{"compound": "Mo(110), with half a layer of O in threefold hollows (2×1)", "system": "F atom (in C5HF6O2; bonded to C; one of 6 alike) of reacted hexafluoroacetylacetone (enol) (split into C5HF6O2 (on Mo) and H (on O)), coverage 0.89 per nm²", "method": "RPBE ΔSCF on r2SCAN+rVV10 geometries", "remark": "not checked against measurements; other products may be lower", "core-level F 1s binding-energy shift (relative to F bonded to C in gaseous Hhfac, 1.32 Å from its heavy neighbour, after adding the adsorbate-free surface's work function) [eV]": -2.37}
{"compound": "B31 nickel monosilicide", "system": "interstitial O, in the lowest form on its migration path", "method": "RPBE", "remark": "a rival form or path lies close; not checked against measurements", "P_min, lowest principal value of the elastic dipole tensor P_ij (P > 0 for expansion) [eV]": 11.2, "intermediate eigenvalue of the elastic dipole tensor (positive for lattice expansion) [eV]": 13.8, "largest principal value of the elastic dipole tensor (positive for lattice expansion) [eV]": 14.0}
{"compound": "loss of OH from HfCl2(OH) to give HfCl2 in the gas phase", "method": "B2GP-PLYP-D3(BJ)//ωB97X-D3(BJ)", "remark": "not checked against measurements; spin-contaminated", "dissociation energy at 0 K [eV]": 5.73}
{"compound": "OH-terminated amorphous SiO2 (4.1 OH nm⁻²)", "system": "reaction C2H5O* + H2O → EtOH + OH* at a full inhibitor layer of ethanol (bound by EtOH + OH* → C2H5O* + H2O; 3.4 per nm²), 1.45 nm² cell", "method": "HSE06-D3(BJ)//r2SCAN+rVV10", "remark": "r2SCAN+rVV10 missed its lab check on layers' densities and losses; one patch of a glass that a learned potential made; the slab has a lower form", "ΔE_rxn (separated reactants → adsorbed products) [eV]": -0.42, "ΔE_r for non-interacting reactants going to non-interacting products [eV]": 0.16, "desorption energy E_des of the gas-phase product [eV]": 0.58}
{"compound": "diamond cubic silicon", "space_group": "Fd-3m, no. 227", "system": "substitutional Ge neighboring interstitial Na, charge +1, atom: Na with 1 Ge at 2.51 Å and 9 Si at 2.51 to 2.79 Å, part of the defect", "method": "PBEsol ΔSCF on r2SCAN geometries", "remark": "such values missed their lab check, which had only other elements; one k-point can split like atoms by about 0.3 eV", "Na 1s core-level binding energy shift relative to interstitial Na in charge state +1 [eV]": 0.02}
{"compound": "rutile germania", "space_group": "P42/mnm, no. 136", "system": "Al at the Ge position, charge 0, spin 1/2, about Cs symmetry, nucleus: O with 3 Ge at 1.86 to 1.92 Å, 2.65 Å from the atom with the most spin, mean of 2 alike", "method": "DD-PBE0 on HSE06 geometries", "isotropic ¹⁷O HFCC [MHz]": -1.68, "b(¹⁷O) in A∥ = a + 2b [MHz]": -4.05, "¹⁷O nuclear quadrupole coupling e²Qq/h [MHz]": 7.59, "Voronoi atomic spin population ρ [electrons]": 0.019}
{"compound": "the aqueous cleavage of the Ga-N bond of Ga(OH)2(H2O)-NHGa(OH)2(H2O) (a cluster model of GaN) by water (helped by NH3)", "system": "3 further explicit waters, etchant at 1 mol/L, hydrolysis", "method": "ωB97M-V/SMD//B3LYP-D4", "remark": "this method missed its lab check; the change with temperature is unreliable; the metal has fewer neighbors than in many solids, so may react far more easily than its film; the metal may hold too few waters; ωB97M-V's barriers on metals are below measured ones; forms with a further bridge, which can be much lower, were left out", "largest free energy barrier at 80 °C measured from the reactants or any preceding minimum [kJ mol⁻¹]": 65.8, "log10 of the reaction rate per bond in 1/s from the Eyring equation at 80 °C with 1 M etchant": 3.1}
{"compound": "4H-silicon carbide", "system": "O at the C position, on the hexagonal site of C, net spin 0 μB at charge +2 and 1 μB at charge +1", "method": "DD-r2SCAN", "remark": "such values missed their lab check", "relaxation energy in charge state +2, from the equilibrium geometry of charge state +1 [eV]": 0.78, "Huang–Rhys factor S for relaxation in charge state +2 from the geometry of charge state +1": 19, "ħω_eff, charge state q = +2, along the +2/+1 configuration coordinate [meV]": 38, "relaxation energy in charge state +1, from the equilibrium geometry of charge state +2 [eV]": 0.54, "Huang–Rhys factor S for relaxation in charge state +1 from the geometry of charge state +2": 11, "ħω_eff, charge state q = +1, along the +2/+1 configuration coordinate [meV]": 42}
{"compound": "monoclinic (P21/c) Hf0.5Zr0.5O2 with Mg on 3.12% of the cation sites and compensating vacancies on 1.56% of the O sites", "system": "clamped to the polar phase's (001) plane at -3% biaxial strain, in its own lowest orientation, one quasi-random Zr16Hf15MgO63 cell", "method": "r2SCAN+rVV10", "remark": "not checked against measurements", "short lattice constant of the pseudocubic cell [Å]": 4.887, "intermediate edge length of the pseudocubic cell [Å]": 5.084, "maximum pseudocubic lattice parameter [Å]": 5.396}
{"compound": "single adsorbed Cu atom on Cu(100) surface-alloyed with In to 25% of the top layer", "method": "transition-state theory on RPBE with r2SCAN+rVV10's prefactor", "remark": "not checked against measurements; the adatom is metastable, as it's lower once it enters or rearranges the surface; the added element's arrangement is assumed; the prefactor is assumed, and may be tenfold off", "atomic exchange rate per path, adatom with surface atom, at 25 °C [s⁻¹]": 5.2e+08, "atomic exchange rate per path, adatom with surface atom, at 100 °C [s⁻¹]": 3.4e+09, "atomic exchange rate per path, adatom with surface atom, at 250 °C [s⁻¹]": 2.9e+10, "atomic exchange rate per path, adatom with surface atom, at 400 °C [s⁻¹]": 9.6e+10}
{"compound": "dimolybdenum nitride", "space_group": "I41/amd, no. 141", "system": "random substitution of nitrogen by chlorine, 3.1 per 100 lattice sites, or 9% of the N sites", "method": "r2SCAN on PBEsol geometries", "remark": "the perfect host distorts too; even the perfect host changes shape in PBEsol, so it may not keep this structure; not fully relaxed", "density of states at the Fermi level [states/(eV atom)]": 0.57}
{"compound": "BClBr⁺ + Cl + 2e⁻ channel in electron ionization of gaseous BCl2Br", "method": "ωB97M-V//ωB97X-D3(BJ)", "remark": "not checked against measurements", "0 K thermochemical limit for the reaction [eV]": 12.25}